First-principles data

Compound, System, Method, Remark, Result
Nb_3 cluster on a 1T-HfS2 monolayer, lowest in energy among the flat-lying isomers, r2SCAN+rVV10, -, shortest Nb-Nb internuclear distance in the cluster 2.56 angstrom; d_min to surface S 2.35 angstrom; cluster charge by Bader (QTAIM) partitioning 2.21 e; Hirshfeld net spin population N↑ − N↓ of the cluster 1.0 μ_B; cluster–substrate binding energy excluding the relaxation of the detached cluster (positive = bound) 8.56 eV
supported Nb cluster (3 atoms) on clean TiO2(110) in the rutile structure, most stable isomer not lying flat on the surface, r2SCAN+rVV10, depends on the slab's thickness, shortest Nb-Nb internuclear distance in the cluster 2.20 angstrom; d_min to surface O 2.02 angstrom; cluster charge by Bader (QTAIM) partitioning 2.14 e; Hirshfeld net spin population N↑ − N↓ of the cluster 2.7 μ_B; cluster–substrate binding energy excluding the relaxation of the detached cluster (positive = bound) 7.70 eV
a 5-atom Nb cluster on monolayer 1T-PtSe2, lowest flat-lying form, r2SCAN+rVV10, the flat form isn't level, shortest Nb-Nb internuclear distance in the cluster 2.35 angstrom; d_min to surface Se 2.43 angstrom; cluster charge by Bader (QTAIM) partitioning 2.73 e; Hirshfeld net spin population N↑ − N↓ of the cluster 0.7 μ_B; cluster–substrate binding energy excluding the relaxation of the detached cluster (positive = bound) 8.57 eV
Nb_3 on Ru(0001) with 1 ML of H in fcc hollows, lowest in energy among the flat-lying isomers, r2SCAN+rVV10, -, shortest Nb-Nb internuclear distance in the cluster 2.61 angstrom; d_min to surface H 1.96 angstrom; cluster charge by Bader (QTAIM) partitioning 2.00 e; Hirshfeld net spin population N↑ − N↓ of the cluster 0.0 μ_B; cluster–substrate binding energy excluding the relaxation of the detached cluster (positive = bound) 9.34 eV
Nb_5 on clean Ta-terminated θ-TaN(0001), most stable isomer not lying flat on the surface, PBEsol, -, shortest Nb-Nb internuclear distance in the cluster 2.41 angstrom; d_min to surface Ta 2.67 angstrom; cluster charge by Bader (QTAIM) partitioning 0.03 e; Hirshfeld net spin population N↑ − N↓ of the cluster 0.0 μ_B; cluster–substrate binding energy excluding the relaxation of the detached cluster (positive = bound) 16.73 eV